Calculated properties

(001)-oriented Pd$_8$Ir surface (I4/mmm, No. 139), 7.7 Å film by PBEsol => work function 5.29 eV
(110)-oriented Ga$_2$CoRu surface (Fm$\bar{3}$m, No. 225), 10.3 Å film by LDA => work function 5.10 eV